Computed values

Ru4Co3Au2 (Fmm2)
functional: TM
remark: not the ground state; doubtful: it includes the strain energy of another functional's geometry
mixing enthalpy with respect to I4/mmm Ru4Au5 and I4/mmm Ru4Co5: 32.35 meV per atom